We ran r2SCAN on FeNi4Zn (C2/m) and found that its average partial charge on iron by Bader partitioning is 0.42 e, its average partial charge on nickel by Bader partitioning is -0.17 e and its average partial charge on zinc by Bader partitioning is 0.25 e.
We ran r2SCAN+rVV10 on ordered KI0.75Cl0.25 (Cmmm) and found that its average partial charge on potassium by Bader partitioning is 0.83 e, its average partial charge on iodine by Bader partitioning is -0.82 e and its average partial charge on chlorine by Bader partitioning is -0.88 e.
We ran r2SCAN on La2Ni2Zn (Cmmm) and found that its average partial charge on lanthanum by Bader partitioning is 1.24 e, its average partial charge on nickel by Bader partitioning is -0.85 e and its average partial charge on zinc by Bader partitioning is -0.78 e.
We ran r2SCAN+rVV10 on C14H12N2S4 (P21/c) and found that its average partial charge on carbon by Bader partitioning is 0.04 e, its average partial charge on hydrogen by Bader partitioning is 0.09 e, its average partial charge on nitrogen by Bader partitioning is -1.28 e and its average partial charge on sulfur by Bader partitioning is 0.23 e.
When Ho2Fe17C3 (R-3m) is calculated with r2SCAN, the average partial charge on holmium by Bader partitioning is 1.69 e, the average partial charge on iron by Bader partitioning is 0.05 e and the average partial charge on carbon by Bader partitioning is -1.43 e.
We ran r2SCAN on VW (P21/m) and found that its average partial charge on vanadium by Bader partitioning is 0.64 e and its average partial charge on tungsten by Bader partitioning is -0.64 e.
We ran r2SCAN on Ti5Ga2As2 (Cmce) and found that its average partial charge on titanium by Bader partitioning is 1.25 e, its average partial charge on gallium by Bader partitioning is -1.45 e and its average partial charge on arsenic by Bader partitioning is -1.66 e.
We ran r2SCAN on Sr3Zn3Ga (C2/m) and found that its average partial charge on strontium by Bader partitioning is 1.26 e, its average partial charge on zinc by Bader partitioning is -0.96 e and its average partial charge on gallium by Bader partitioning is -0.90 e.
When Y6InAs2Se3 (C2/m) is calculated with r2SCAN+rVV10, the average partial charge on yttrium by Bader partitioning is 1.73 e, the average partial charge on indium by Bader partitioning is -1.88 e, the average partial charge on arsenic by Bader partitioning is -1.95 e and the average partial charge on selenium by Bader partitioning is -1.54 e.
We ran r2SCAN+U+rVV10 on K2LiTiBr6 (P21/c) and found that its average partial charge on potassium by Bader partitioning is 0.85 e, its average partial charge on lithium by Bader partitioning is 0.92 e, its average partial charge on titanium by Bader partitioning is 1.82 e and its average partial charge on bromine by Bader partitioning is -0.74 e.
We ran r2SCAN on Sc4Ni3Ru (P4/mmm) and found that its average partial charge on scandium by Bader partitioning is 1.48 e, its average partial charge on nickel by Bader partitioning is -1.42 e and its average partial charge on ruthenium by Bader partitioning is -1.66 e.
When TlMgAuSe2 (P2/c) is calculated with r2SCAN+rVV10, the average partial charge on thallium by Bader partitioning is 0.62 e, the average partial charge on magnesium by Bader partitioning is 1.65 e, the average partial charge on gold by Bader partitioning is -0.21 e and the average partial charge on selenium by Bader partitioning is -1.03 e.
We ran r2SCAN on UCo2Ge2 (I4/mmm) and found that its average partial charge on uranium by Bader partitioning is 1.57 e, its average partial charge on cobalt by Bader partitioning is -0.29 e and its average partial charge on germanium by Bader partitioning is -0.50 e.
We ran r2SCAN on PdSnSe2 (Pmn21) and found that its average partial charge on palladium by Bader partitioning is -0.03 e, its average partial charge on tin by Bader partitioning is 1.02 e and its average partial charge on selenium by Bader partitioning is -0.49 e.
We ran r2SCAN+U on Lu3U2O10 (C2/m) and found that its average partial charge on lutetium by Bader partitioning is 2.25 e, its average partial charge on uranium by Bader partitioning is 2.94 e and its average partial charge on oxygen by Bader partitioning is -1.27 e.
We ran r2SCAN on Hf4CoNi (I422) and found that its average partial charge on hafnium by Bader partitioning is 0.88 e, its average partial charge on cobalt by Bader partitioning is -1.76 e and its average partial charge on nickel by Bader partitioning is -1.76 e.